Calculated properties

- YTaO4 (I-4m2): DFT (PBEsol) (remark: doubtful: the cell is unstable against strain in DFT) c11 348.2 GPa, c12 95.75 GPa, c13 124.1 GPa, c33 201.2 GPa, c44 -261.4 GPa
- CdSnO2 (I4mm), on the lattice of CuSnO2: DFT (LDA) c11 146.0 GPa, c12 222.3 GPa, c13 198.7 GPa, c33 289.6 GPa, c44 -21.41 GPa
- Li2YInO4 (I-4m2): DFT (PBEsol) (remark: doubtful: the cell is unstable against strain in DFT) c11 0.93 GPa, c12 352.0 GPa, c13 73.10 GPa, c33 67.17 GPa, c44 64.24 GPa
- Pb4SSeTe2 (P3m1): MACE-MPA-0 (machine-learned potential) c11 29.95 GPa, c12 36.08 GPa, c13 11.67 GPa, c33 40.87 GPa, c44 7.61 GPa
- Na2CuCl3 (P-3m1): PET-OMat-S (machine-learned potential) c11 -25.39 GPa, c12 104.8 GPa, c13 21.98 GPa, c33 55.29 GPa, c44 -27.09 GPa
- LiPtAuGa (F-43m): PET-OMAD-S (machine-learned potential) c11 120.0 GPa, c12 134.2 GPa, c44 39.68 GPa
- CdHgSTe (R3m): PBEsol+D3 (remark: doubtful) c11 82.28 GPa, c12 55.45 GPa, c13 48.44 GPa, c33 95.20 GPa, c44 -0.43 GPa
- Pb2SiO4 (I4/mmm): SevenNet-l3i5 (machine-learned potential) (remark: doubtful: the cell is unstable against strain in DFT) c11 138.5 GPa, c12 70.21 GPa, c13 34.33 GPa, c33 45.35 GPa, c44 -31.16 GPa
- Y2SbTe2S (P-3m1): MACE-MPA-0 (machine-learned potential) c11 63.85 GPa, c12 41.90 GPa, c13 30.16 GPa, c33 46.25 GPa, c44 -76.36 GPa
- PbZnTe2 (P-4m2): DFT (LDA) (remark: doubtful: the cell is unstable against strain in DFT) c11 50.89 GPa, c12 23.78 GPa, c13 37.65 GPa, c33 67.84 GPa, c44 -26.07 GPa
- InAuSb2 (P3m1): PET-OMAD-S (machine-learned potential) c11 44.23 GPa, c12 47.08 GPa, c13 51.28 GPa, c33 83.15 GPa, c44 6.36 GPa
- PbTiO2Te (P4/mmm): MACE-MPA-0+D3(BJ) (machine-learned potential) c11 191.1 GPa, c12 123.0 GPa, c13 -8.22 GPa, c33 107.2 GPa, c44 -1.03 GPa
- TiWCoAl5 (P4/mmm): SevenNet-l3i5 (machine-learned potential) c11 170.8 GPa, c12 177.4 GPa, c13 98.04 GPa, c33 199.3 GPa, c44 56.26 GPa
- K5LiS3 (P-62m): PET-MAD-S 1.6+D3(BJ) (machine-learned potential) c11 34.43 GPa, c12 28.88 GPa, c13 1.57 GPa, c33 17.66 GPa, c44 -478.1 GPa
- Co2Cu (I4/mmm): SevenNet-0 (machine-learned potential) c11 34.40 GPa, c12 132.5 GPa, c13 95.89 GPa, c33 127.8 GPa, c44 -71.50 GPa
- cubic BaZrO3 (Pm-3m): DFT (PBEsol) (remark: doubtful: two programs disagree under PBEsol) c11 325.8 GPa, νH 0.250, longitudinal acoustic velocity (polycrystalline average) 6.849 km/s [expt.: Poisson's ratio 0.31]